{"formula": "Hg3SiO2F6", "sg": "P-3m1, #164", "xc": "r2SCAN+D4", "net moment [μB/atom]": 0.0}